Crystal; Space group; Case; Theory; Density of states within about 0.4 eV of the Fermi level [states/eV per atom]
La2Cu2O5; Pbam; -; r2SCAN+rVV10; 0.242
Ga₄Ni₃RhY₂; C222, #21; Hg_{Ga} defect (site 1 of 3), 1 in every 12 substituted; optPBE-vdW; 0.630